First-principles data

| crystal | system | method | remark | Zr 3d5/2 binding energy shift relative to the substrate peak [eV] |
|---|---|---|---|---|
| hydroxylated monoclinic ZrO2(-111) surface (4.5 bridging OH/nm²) | surface Zr atom (bonded to 6 O, and to Cl of the adsorbate; 1.2 Å below the adsorbate-free surface's top heavy atom) beside the adsorbed product of the step O-H* + TaCl5 → O-TaCl4* + HCl, at a coverage of 0.75/nm² | HSE06 ΔSCF on r²SCAN+rVV10 geometries | its lab check passed, but had no case like this; the product may have lower forms; less sure for a transition metal in a compound | 0.35 |